Simulation summary

* FeRhAl2 (space group P4/mmm): DFT-r2SCAN electrons per atom (filled shells, Fe 3d) 6.9, band centre from the Fermi level (filled shells, Fe 3d) -2.21 eV, electrons per atom (filled shells, Rh 4d) 8.5, band centre from the Fermi level (filled shells, Rh 4d) -3.21 eV, electrons per atom (filled shells, Al 3p) 2.2, band centre from the Fermi level (filled shells, Al 3p) -4.21 eV
* Ca2Ag3Al (space group Fmmm): DFT-r2SCAN electrons per atom (filled shells, Ag 4d) 9.9, band centre from the Fermi level (filled shells, Ag 4d) -4.96 eV, electrons per atom (filled shells, Al 3p) 3.0, band centre from the Fermi level (filled shells, Al 3p) -1.87 eV
* Pd4Te3Br4 (space group P-1): r²SCAN+rVV10 electrons per atom (filled shells, Pd 4d) 9.1, band centre from the valence band top (filled shells, Pd 4d) -2.49 eV, electrons per atom (filled shells, Te 5s) 1.8, band centre from the valence band top (filled shells, Te 5s) -11.39 eV, electrons per atom (filled shells, Te 5p) 3.8, band centre from the valence band top (filled shells, Te 5p) -3.13 eV
* HfAgGa2 (space group P4/mmm): DFT-r2SCAN electrons per atom (filled shells, Ga 4p) 2.2, band centre from the Fermi level (filled shells, Ga 4p) -3.53 eV
* La4CoSn8 (space group Pmm2): DFT-r2SCAN electrons per atom (filled shells, La 5d) 2.2, band centre from the Fermi level (filled shells, La 5d) -1.87 eV, electrons per atom (filled shells, La 4f) 0.1, band centre from the Fermi level (filled shells, La 4f) -1.27 eV, electrons per atom (filled shells, Co 3d) 7.9, band centre from the Fermi level (filled shells, Co 3d) -1.95 eV
* RbCrUO6(NO3) (space group P21/c): DFT-r2SCAN electrons per atom (filled shells, U 5f) 2.6, band centre from the valence band top (filled shells, U 5f) -1.53 eV, electrons per atom (filled shells, N 2p) 1.8, band centre from the valence band top (filled shells, N 2p) -7.48 eV, electrons per atom (filled shells, O 2p) 4.5, band centre from the valence band top (filled shells, O 2p) -2.18 eV
* CaNi4Ga4 (space group P42/nmc): DFT-r2SCAN electrons per atom (filled shells, Ni 3d) 8.9, band centre from the Fermi level (filled shells, Ni 3d) -1.95 eV, electrons per atom (filled shells, Ga 4s) 1.2, band centre from the Fermi level (filled shells, Ga 4s) -7.01 eV, electrons per atom (filled shells, Ga 4p) 2.5, band centre from the Fermi level (filled shells, Ga 4p) -3.61 eV
* Ag6NiF12 (space group R-3): r²SCAN+U electrons per atom (filled shells, Ag 4d) 9.5, band centre from the Fermi level (filled shells, Ag 4d) -2.28 eV, electrons per atom (filled shells, Ni 3d) 8.1, band centre from the Fermi level (filled shells, Ni 3d) -2.56 eV, electrons per atom (filled shells, F 2p) 5.7, band centre from the Fermi level (filled shells, F 2p) -4.08 eV
* Y5ScAl3 (space group P-62m): DFT-r2SCAN electrons per atom (filled shells, Y 4d) 2.1, band centre from the Fermi level (filled shells, Y 4d) -1.42 eV, electrons per atom (filled shells, Sc 3d) 1.7, band centre from the Fermi level (filled shells, Sc 3d) -0.98 eV, electrons per atom (filled shells, Al 3p) 2.5, band centre from the Fermi level (filled shells, Al 3p) -1.58 eV
* SrPd2Al (space group R-3m): DFT-r2SCAN electrons per atom (filled shells, Pd 4d) 9.5, band centre from the Fermi level (filled shells, Pd 4d) -3.17 eV, electrons per atom (filled shells, Al 3p) 2.3, band centre from the Fermi level (filled shells, Al 3p) -2.78 eV
* Zr2IrSi (space group Amm2): DFT-r2SCAN electrons per atom (filled shells, Zr 4d) 3.0, band centre from the Fermi level (filled shells, Zr 4d) -2.63 eV, electrons per atom (filled shells, Ir 5d) 7.9, band centre from the Fermi level (filled shells, Ir 5d) -3.43 eV, electrons per atom (filled shells, Si 3p) 3.1, band centre from the Fermi level (filled shells, Si 3p) -3.40 eV
* W4Mn (space group I4/m): DFT-r2SCAN electrons per atom (filled shells, W 5d) 5.0, band centre from the Fermi level (filled shells, W 5d) -2.82 eV, electrons per atom (filled shells, Mn 3d) 5.6, band centre from the Fermi level (filled shells, Mn 3d) -2.42 eV
* VRh3 (space group Pmmn): DFT-r2SCAN electrons per atom (filled shells, V 3d) 3.8, band centre from the Fermi level (filled shells, V 3d) -2.14 eV, electrons per atom (filled shells, Rh 4d) 8.2, band centre from the Fermi level (filled shells, Rh 4d) -3.21 eV
* C15H15NO8 (space group P-1): r²SCAN+rVV10 electrons per atom (filled shells, C 2p) 2.6, band centre from the valence band top (filled shells, C 2p) -4.98 eV, electrons per atom (filled shells, H 1s) 0.7, band centre from the valence band top (filled shells, H 1s) -5.35 eV, electrons per atom (filled shells, O 2p) 4.4, band centre from the valence band top (filled shells, O 2p) -3.87 eV
* Y6GeTe2Se3 (space group C2/m): r²SCAN+rVV10 electrons per atom (filled shells, Y 4d) 2.1, electrons per atom (filled shells, Ge 4s) 1.3, band centre from the Fermi level (filled shells, Ge 4s) -8.74 eV, electrons per atom (filled shells, Ge 4p) 3.2, band centre from the Fermi level (filled shells, Ge 4p) -2.25 eV, electrons per atom (filled shells, Te 5s) 1.6
* Rb2KAlH6 (space group Fm-3m): DFT-r2SCAN electrons per atom (filled shells, H 1s) 1.4, band centre from the valence band top (filled shells, H 1s) -1.49 eV
* Mg2Mn3O7 (space group P-1): r²SCAN+U electrons per atom (filled shells, Mn 3d) 4.9, band centre from the valence band top (filled shells, Mn 3d) -4.34 eV, electrons per atom (filled shells, O 2p) 5.2, band centre from the valence band top (filled shells, O 2p) -3.96 eV
* Sr2ScAg3Sb4 (space group P-4m2): r²SCAN+rVV10 electrons per atom (filled shells, Sb 5p) 4.1, band centre from the Fermi level (filled shells, Sb 5p) -3.35 eV
* C13H15N3O5 (space group P-1): r²SCAN+rVV10 electrons per atom (filled shells, N 2p) 3.8, band centre from the valence band top (filled shells, N 2p) -5.42 eV
* C12H12I3N2Sb (space group P-1): r²SCAN+rVV10 electrons per atom (filled shells, Sb 5s) 1.9, band centre from the valence band top (filled shells, Sb 5s) -7.87 eV, electrons per atom (filled shells, Sb 5p) 2.1, band centre from the valence band top (filled shells, Sb 5p) -3.57 eV, electrons per atom (filled shells, I 5p) 5.4, band centre from the valence band top (filled shells, I 5p) -1.49 eV
* Y5O4(TeO3)2Br3 (space group C2/m): DFT-r2SCAN electrons per atom (filled shells, Br 4p) 5.5, band centre from the valence band top (filled shells, Br 4p) -1.05 eV, electrons per atom (filled shells, O 2p) 4.9, band centre from the valence band top (filled shells, O 2p) -2.17 eV
* YPtSi2 (space group Immm): DFT-r2SCAN electrons per atom (filled shells, Y 4d) 2.2, band centre from the Fermi level (filled shells, Y 4d) -3.12 eV, electrons per atom (filled shells, Pt 5d) 8.9, band centre from the Fermi level (filled shells, Pt 5d) -4.77 eV, electrons per atom (filled shells, Si 3p) 2.9, band centre from the Fermi level (filled shells, Si 3p) -3.85 eV
* C8H16Cl5NbO2 (space group P-1): r²SCAN+rVV10 electrons per atom (filled shells, Nb 4d) 2.9, band centre from the valence band top (filled shells, Nb 4d) -2.87 eV, electrons per atom (filled shells, H 1s) 0.7, band centre from the valence band top (filled shells, H 1s) -4.78 eV, electrons per atom (filled shells, C 2p) 3.0, band centre from the valence band top (filled shells, C 2p) -4.25 eV
* TiNiIrPt (space group Pmmm): DFT-r2SCAN electrons per atom (filled shells, Pt 5d) 8.9, band centre from the Fermi level (filled shells, Pt 5d) -4.25 eV